Formula; Symmetry; Case; Theory; Result; experimental value
InS; Cm; -; PBEsol; "density 4.64 g/cm³; energy above competing phases 26 meV/atom"; InS (Pnnm): density = 5.18 g/cm³
tetragonal MgZr4; I4/m; dilute Cu dopant; r2SCAN; "heat of solution of Cu 0.18 eV; heat of solution of Cu at saturation 0.57 eV; change of volume by one atom of Cu -11.0 Å³; excess of the heat at saturation over that from the element 0.38 eV"; -
monoclinic LiSrCaMg2AlN4; P2/m; -; HSE06; calculated least direct gap 3.42 eV; -
cubic Nb16Co16AlGe12Si3; I-43m; -; r2SCAN; formation energy -0.51 eV/atom; -
ZrIr2Zn; P4/mmm; -; r2SCAN; magnetic moment 0.00 μB/atom; -
hexagonal ScNbN2; P6_3/mmc; neutral N vacancy (V_N), μ_N at the N-rich limit; r2SCAN; formation energy 4.48 eV; -
hexagonal Mg2TeSe; P-6m2; -; r2SCAN+rVV10; magnetic moment 0.00 μB/atom; -
orthorhombic ScPd7; Cmmm; -; r2SCAN; "shear modulus 54 GPa; Young's modulus 147 GPa"; -